Simulation summary

Sc₄GaGeC₂(112̄0) slab [P6̄m2], slab thickness = 8.2 Å
functional: HISS
theoretical band gap: 0.00 eV

TbNi₂P₂(100) slab [I4/mmm], slab thickness = 7.7 Å
functional: PBEsol+DMFT
largest lasting moment of a d shell in the paramagnet: 0.054 μB
largest instantaneous moment of a d shell: 0.974 μB
mass enhancement of the quasiparticles: 1.144

Cr₅WOs₂S₈ [P1]
functional: PBEsol
longitudinal speed of sound in a polycrystal: 5.907 km/s
transverse speed of sound in a polycrystal: 3.109 km/s
elastic Debye temperature: 432.1 K

Pt3Si [C2/m], Ir substituting for Pt (site 2 of 3), 1 in 24
functional: HSE06
density of states within about 0.4 eV of the Fermi level: 0.258 states/eV per atom

MnPd₁₄Cu [P4/mmm], substitutional zinc impurity at the palladium site (site 4 of 5), on 1 of 28 sublattice sites
functional: r2SCAN+rVV10
density of states within about 0.4 eV of the Fermi level: 1.100 states/eV per atom
spin polarisation near the Fermi level: -8.10 %
largest spin moment on one atom: 4.204 μB

CdHgZnS₃(100) slab [P2₁], slab thickness = 18.1 Å
functional: PBEsol
electron affinity: 4.63 eV

famatinite Cu₃SbS₄ [I4̄2m], substitutional tantalum impurity at the antimony site, on 1 of 4 sublattice sites
functional: r2SCAN
substitution energy: -2.77 eV

AuSnSb [F4̄3m]
functional: optB88-vdW
volume: 27.3 Å³/atom

Cu₄TiTe₄ [I4̄2m], neutral lithium interstitial defect, relative to the pure elements, supercell of 36 atoms
functional: HSE06
remark: doubtful: it includes the strain energy of another functional's geometry
formation energy: -0.21 eV

ordered In₀.₅Al₀.₅P₀.₅As₀.₅ [I2₁2₁2₁], neutral fluorine interstitial defect, relative to the pure elements, supercell of 32 atoms
functional: r2SCAN+D3(BJ)-ATM
remark: doubtful: it includes the strain energy of another functional's geometry
formation energy: -2.12 eV

Zr₂Zn₃(100) slab [P4/mbm], slab thickness = 9.7 Å
functional: PBEsol
density of states within about 0.2 eV of the Fermi level: 0.761 states/eV per atom

Heusler ScNi₂Al(110) slab, slab thickness = 6.3 Å
functional: r2SCAN+rVV10
surface energy: 1.84 J/m2

MgYLuNi9 [R3m]
functional: vdW-DF-cx
remark: doubtful
net magnetic moment: 0.00 μB/atom

CdSnSiO5 [C2/c], neutral Cd vacancy, 48-atom cell, from the pure elements
functional: PBEsol
formation energy: 5.57 eV

SrZnGa [Imm2], (010) surface, 11.3 Å film
functional: HSE06
remark: doubtful
density of states within about 0.2 eV of the Fermi level: 0.329 states/eV per atom

CaTi2O4 [Cmcm], Al substituting for Ti, 1 in 12
functional: PET-OMAD-S (machine-learned potential)
substitution energy: 0.36 eV